First-principles data

formula, symmetry, theory, remark, highest-frequency Γ mode without LO–TO splitting [cm-1]
CaIrSn3, "I4mm, no. 107", PBEsol, without LO-TO splitting, 216
RuBiSb, "P21/c, no. 14", PBEsol, without LO-TO splitting, 234
MgSc4AgZn2, "R-3m, no. 166", PBEsol, without LO-TO splitting, 287
ZrIrGa2, Cmcm, PET-OMAD-S (machine-learned potential), without LO-TO splitting, 243
InGaAl3As5, "Cm, no. 8", PBEsol, without LO-TO splitting, 359
Sr5SnSe6, "C2/m, no. 12", SevenNet-0 (machine-learned potential), without LO-TO splitting, 143
IrPS3Se, "C2/m, no. 12", rVV10, without LO-TO splitting, 532
Ba2Sn3O8, "C2/m, no. 12", MACE-MPA-0 (machine-learned potential), without LO-TO splitting, 567
Au6Cu5In, "P2/m, no. 10", PBEsol, without LO-TO splitting, 201
Cu2GeS2Te, "Imm2, no. 44", PET-OMat-S (machine-learned potential), without LO-TO splitting, 345
Pb2GeBr6, "P-31m, no. 162", rVV10, without LO-TO splitting, 143
Mg4NbPd5, P4/mmm, PBEsol, without LO-TO splitting, 302